When LaNi2Sn2 (I4/mmm) (r2SCAN structure) is calculated with HSE06 + Boltzmann transport with a constant relaxation time (remark: the same calculation in r2SCAN missed its lab check on Hall coefficients for a constant mean free path), the weak-field ordinary Hall coefficient at 295 K with the magnetic field along the a axis is 2.65 ×10⁻¹⁰ m³/C, the initial slope dρ_H/dB of the ordinary Hall resistivity at 295 K for B ∥ c (negative if electron-like) is -1.08 ×10⁻¹⁰ m³/C and the ordinary R<sub>H</sub> at 295 K (low-field limit, directional average, negative if electron-like) is 1.41 ×10⁻¹⁰ m³/C.
We ran r2SCAN+rVV10 on the reaction O-[C5H13O2Si]* + Hf(MeCp)2Me(OMe) → O-Hf(MeCp)2(OMe)* + [C5H13O2Si]Me (Hf(MeCp)2Me(OMe) = methoxo(methyl)bis(methylcyclopentadienyl)hafnium) at a full inhibitor layer of trimethoxy(propyl)silane (bound by Si(nPr)(OMe)3 + H* → SiC5H13O2* + CH4O; 2.8 per nm²), less one molecule per cell, on a-SiO<sub>2</sub> with an OH site density of 4.1 sites/nm² (1.45 nm² cell) (remark: a spectator ligand has slipped on or left its metal; an unconfirmed saddle; one patch of a glass that a learned potential made; the slab has a lower form) and found that its QTAIM charge of the reacting O atom at the transition state is -1.61 e, its QTAIM charge of the reacting Si atom at the transition state is 3.11 e, its QTAIM charge of the reacting Hf atom at the transition state is 2.43 e and its QTAIM charge of the reacting C atom at the transition state is -0.79 e.
When the reaction H(g) + Cl* → HCl(g) (abstraction by a radical) at a surface Si atom on strained Si<sub>0.5</sub>Ge<sub>0.5</sub>(001)-(2×1):Cl, lattice-matched in plane to Si (strain −2.0%) (2.36 nm² cell) is calculated with r2SCAN+rVV10 (remark: not checked against measurements; one random arrangement of the alloy), the precursor-state adsorption energy before reaction (negative = bound) is -0.04 eV, the energy of the separated products relative to the separated reactants is -0.36 eV, the reaction energy from separated reactants to adsorbed products, before desorption is -0.63 eV and the E<sub>des</sub> (product) is 0.26 eV.
When the ligand transfer O* + BF3 → O-BF2* + F*, which hands F to a top Hf atom (originally bonded to 6 O) on bare m-HfO<sub>2</sub>(-111) surface (1.31 nm² cell) is calculated with rev-vdW-DF2//r2SCAN+rVV10 (remark: not checked against measurements), the adsorption energy of the unreacted molecule (negative = exothermic) is -2.15 eV and the reaction energy from the separated reactants to the product is -1.79 eV.
We ran CCSD(T)//ωB97X-D3(BJ) on the gas-phase ion-pair formation e⁻ + GeMeBr2 → GeBr2⁻ + CH3⁺ + e⁻ (remark: not checked against measurements) and found that its E<sub>th</sub> (thermochemical, 0 K) is 9.47 eV.
When an O atom (bonded to 2 In and 1 Ga; 2.76 Å from the defect) at an O vacancy holding two H (charge 0; as two H on metals; the missing O was bonded to 3 In and 1 Ga; nearest metals Ga at 1.9 Å, In at 2.3 Å, In at 2.4 Å, In at 2.8 Å and In at 3.6 Å) in low-density a-InGaZnO<sub>4</sub> model with ρ = 5.53 g·cm⁻³ is calculated with r²SCAN (remark: not checked against measurements; a learned potential made the glass; includes a lasting rearrangement of the glass; with the core hole its sign may differ), the O 1s binding energy shift in the initial-state approximation, relative to the O mean in the pristine film is -0.22 eV and the initial-state ΔBE(O 1s) vs. the same atom without the defect is 0.01 eV.
We ran rev-vdW-DF2 on MeSO3H adsorbed on bare Mo(110) (coverage 0.89 per nm², intact) (remark: at best metastable, as a reacted form is lower in r2SCAN+rVV10) and found that its shortest O(adsorbate)-Mo(surface) bond length is 2.32 angstrom.
When e + RhOF → F + RhO+ + 2e (dissociative ionization, gas phase) is calculated with PBE0-D3(BJ)//ωB97X-D3(BJ) (remark: not checked against measurements), the E<sub>th</sub> (thermochemical, 0 K) is 12.73 eV.
We ran PBEsol + Landauer transport on the fcc Cu Σ9 (221)[1-10] symmetrical tilt grain boundary containing Mg (substituting for Cu, 5.21 solute atoms per nm²) (remark: the same calculation in r2SCAN missed its lab check on pure metals' clean boundaries; the solute changed the boundary's structure; may not be converged) and found that its excess specific resistance relative to the clean boundary is -0.079 fΩ m², its AR is 0.167 fΩ m², its mean electron reflection probability is 16.0 % and its specific Landauer conductance (per unit area) is 0.9576 ×10¹⁵ S/m².
When wurtzite AlN with Mg on 8.33% of the cation sites and O on 8.33% of the anion sites (stress-free, one quasi-random Al44Mg4N44O4 cell) is calculated with r2SCAN+rVV10, the unit-cell volume per cation site is 20.98 Å3, the ratio of the c to the a lattice parameter is 1.597 and the mean wurtzite internal parameter u is 0.3828.
We ran ωB97M-V//ωB97X-D3(BJ) on the splitting of a free RuH<sub>4</sub> molecule into neutral RuH<sub>3</sub> and H fragments (remark: not checked against measurements) and found that its D_0 is 2.86 eV.
We ran ωB97M-V//ωB97X-D3(BJ) on the gas-phase reaction RuO<sub>2</sub>F<sub>2</sub>⁻ → RuOF<sub>2</sub> + O⁻ (remark: not checked against measurements; unsure, as CCSD(T) disagrees) and found that its fragmentation energy at 0 K is 5.31 eV.
We ran ωB97M(2)//PBE0-D3(BJ) on the gas-phase reaction Fe(CO)4(thf) → Fe(CO)3(thf) + CO (thf: tetrahydrofuran) (remark: this method missed its lab check; far from the other functionals; a ground state's spin is unsure) and found that its bond dissociation energy at 298 K (as an enthalpy) is 202.1 kJ/mol.
When an isolated pair of neutral Ti and Te atoms (lowest electronic state found, relative to the separate atoms) is calculated with scalar-relativistic LDA (remark: not checked against measurements), the energy relative to the separated atoms at R = 1.2 Å is 73.65 eV, the energy relative to the separated atoms at R = 1.3 Å is 47.81 eV, the energy relative to the separated atoms at R = 1.4 Å is 31.30 eV, the energy relative to the separated atoms at R = 1.5 Å is 19.76 eV, the energy relative to the separated atoms at R = 1.6 Å is 11.57 eV and the energy relative to the separated atoms at R = 1.8 Å is 1.770 eV.
When wurtzite AlN with Sc on 33.3% of the cation sites, with the dopants filling whole columns along c (stress-free, Al32Sc16N48 cell, single domain) is calculated with HSE06, the stiffness matrix element C11 is 317 GPa, the stiffness matrix element C12 is 149 GPa, the stiffness matrix element C13 is 132 GPa, the stiffness matrix element C33 is 225 GPa and the stiffness matrix element C44 is 105 GPa.
We ran CCSD(T)//PBE0-D3(BJ) on the gas-phase reaction LaBr2 → LaBr + Br (remark: not checked against measurements; a ground state's spin is unsure) and found that its bond dissociation energy at 298 K (as an enthalpy) is 427.5 kJ/mol.